Formula	Case	Functional	Ge-Si bond distance (bond to the leaving group) [angstrom]	Imag. freq. (abs. value) [cm⁻¹]	d(Ge–O) of the forming bond [angstrom]	Angle between the incoming and leaving groups at the reaction center [deg]
first transition state (TS1) for NH$_2$O⁻ attack on Ge(SiH$_3$)(OH)$_2$-SiH$_3$ (a cluster representing SiGe) leading to Ge–Si bond rupture in water	3 further explicit waters, etchant at 1 mol/L, associative path; at this point: Ge-O forms and H transfer	B3LYP-D4/C-PCM	2.401	893	3.088	66